Calculated properties

## TlLuS2 (space group R-3m)
r2SCAN results
ΔEf: -1.7 eV atom⁻¹

## pyrochlore bismuth pyrostannate
r2SCAN+rVV10 results
ΔEf: -1.7 eV atom⁻¹

## rock-salt niobium monoxide (space group Fm-3m), spin polarization neglected
r2SCAN results
ΔEf: -1.4 eV atom⁻¹
measured: NbO (Pm-3m): formation enthalpy -419.9 kJ/mol, or -2.176 eV/atom (298 K)

## LaNiZn4 (space group P-6m2)
r2SCAN results
ΔEf: -0.3 eV atom⁻¹